HSE06 predicts that vanadium substituting for B in zinc blende BN (charge +1, spin 1/2, about D2d symmetry, nucleus: B with 4 N at 1.53 to 1.57 Å, 2.63 Å from the atom with the most spin, mean of 8 alike) has a ¹¹B quadrupolar coupling constant C_Q of -0.44 MHz, an asymmetry parameter of the electric-field-gradient (EFG) tensor of 0.61, a N↑ − N↓ in the atom's Voronoi cell of 0.008 electrons, a s-orbital spin population in the atom's PAW sphere of 0.002 electrons and a l = 1 component of the spin population in the atom's PAW sphere of 0.005 electrons.